Simulation summary

rMS-RPBEl run on Ti6V2FePt3N3 (space group C2/m) (remark: doubtful: it includes the strain energy of another functional's geometry) finished: formation enthalpy = -1.0 eV per atom